CuPtCo2O4 (copper platinum cobalt oxide) [P2/c], 2:2 superlattice by SCAN (remark: doubtful: it includes the strain energy of another functional's geometry) -> E_form -1.2 eV atom⁻¹
zircon-type LaVO4 by r2SCAN -> E_form -3.3 eV atom⁻¹
InB2 (indium boride) [P6/mmm] by PBEsol+SOC -> E_form 0.5 eV atom⁻¹
hcp Ag [P63/mmc] by PBEsol -> elastic constant C33 195.4 GPa, elastic constant C44 31.02 GPa, isotropic Poisson ratio (VRH) 0.362, longitudinal wave speed cL in a polycrystal 3.924 km s⁻¹, vt (polycrystal) 1.823 km s⁻¹, Debye characteristic temperature from elastic data 239.1 K [lab value: Ag (3-layer polytype, Fm-3m): Debye temperature = 215 K (calorimetric, fitted where Cm = half of 3R); Ag (Fm-3m): longitudinal speed of sound = 3.63 km/s (ultrasonic), transverse speed of sound = 1.61 km/s (isotropic); Ag (fcc, Fm-3m): Poisson's ratio = 0.37 (annealed)]
Nb-Ta-Ga compound NbTaGa [P6_3/mmc] by vdW-DF-cx -> average DOS within approximately ±0.4 eV of the Fermi level 0.739 states/eV per atom
Fe-Co-Zn-Ga compound FeCo4ZnGa2 [P4/mmm] by HSE06 -> magnetic moment 1.0 Bohr magnetons per atom
HfFeIr2Co2AlGa [P-4m2], 1:1 superlattice by BLYP -> magnetic moment 0.7 Bohr magnetons per atom
C11b MoGe2 by HSE06 -> E_form -0.2 eV atom⁻¹
TiMnCo4Sn2 [P4/mmm], 1 + 1 superlattice by LDA -> calculated band-gap energy 0.0 eV
Rh-Au-Cd-In compound RhAuCd2In2 [P4/mmm], 2:2 superlattice by PET-MAD-S 1.6 (machine-learned potential) -> E_form -0.2 eV atom⁻¹
Zr4C (zirconium carbide) [Pm-3m] by BEEF-vdW -> E_form -0.3 eV atom⁻¹
Al2SeS [Cmmm], 3 + 3 superlattice by HSE06 -> E_form -0.7 eV atom⁻¹
Pd-Ag-Au compound PdAg2Au2 [Pmmn], 2:2 superlattice by r2SCAN -> E_form -0.1 eV atom⁻¹
TaNbB3 (tantalum niobium boride) [C2/m], 2:2 superlattice by r2SCAN -> density 10.15 g/cm^3, average distance from each atom to its closest neighbor 2.045 Å, a-axis lattice constant 19.45 Å, unit cell dimension b 3.302 Å, c 6.244 Å, interaxial angle β in the conventional cell 90.00 deg
NpO2F2, 2D sheet, parallel-stacked bilayer, O on top of O by PBEsol+U+SOC -> electron affinity (EA) 6.5 eV
SiS2, 2D sheet, parallel-stacked bilayer, S on top of S by PBEsol+D3(BJ) -> calculated band-gap energy 1.2 eV